DFT results

r2SCAN meta-GGA predicts that Li2 Se6 U1 V2 [C2/m] has a net magnetization of 0.55 μB/atom. r2SCAN meta-GGA predicts that InSn2 [C2/m] has a minimum Sn–Sn interatomic distance of 3.27 Å and a minimum In–In interatomic distance of 3.29 Å. r2SCAN+rVV10 predicts that C₂H₈CdN₄O₈Re₂S₂ [P2₁/c] has a computed min. direct gap (incl. SOC) of 2.97 eV. r2SCAN meta-GGA gives Co1 Hf1 Zr1 [Ima2] a zz component of the Hf electric-field-gradient tensor in its principal axis system of 20.9 ×10²¹ V/m², a Hf quadrupolar asymmetry parameter η_Q of 0.91, a magnitude of the Hf quadrupole coupling constant of 1706 MHz, a highest-frequency Hf NQR line of 333 MHz, a zz component of the Zr electric-field-gradient tensor in its principal axis system of 8.90 ×10²¹ V/m² and a Zr quadrupolar asymmetry parameter η_Q of 0.67. r2SCAN+rVV10 shifted to the HSE06 gap gives Ag1 Cl6 Rb1 Tc1 [P3̄1c] a refractive index n (λ → ∞) of 1.86, an electronic part of the relative permittivity (ε_el) of 3.48, a RI at 589 nm of 1.98, a Δn (long-wavelength limit) of 0.081, a refractive-index anisotropy at 589 nm of 0.155 and a direct absorption edge (α = 1 μm⁻¹) of 2.63 eV. r2SCAN+U gives Cr1 O6 Rb1 U1 [P2₁/c] an electron density-of-states effective mass of 19 m0, an effective density of states in the conduction band at 300 K of 2.1e+21 cm^-3, an energy separation to the next conduction band of the same spin of 0.02 eV, a hole effective mass m_h* of 43 m0, a m*_DOS,h of 17 m0 and a 300 K effective density of valence-band states N_V of 1.7e+21 cm^-3. r2SCAN meta-GGA predicts that Ni3 Sc2 Si2 [Pbam] has an imaginary dielectric function ε_2 (interband only) at 0.5 eV of 3.6, an imaginary dielectric function ε_2 (interband only) at 0.75 eV of 24, an imaginary dielectric function ε_2 (interband only) at 1 eV of 32, an imaginary dielectric function ε_2 (interband only) at 1.25 eV of 33, an imaginary dielectric function ε_2 (interband only) at 1.5 eV of 33 and an imaginary dielectric function ε_2 (interband only) at 2 eV of 23. r2SCAN meta-GGA gives Dy2 Mg1 Si2 [P4/mbm] a λ at the reflectance dip of 390 nm and a reflectivity at the bottom of the spectral dip of 45 %.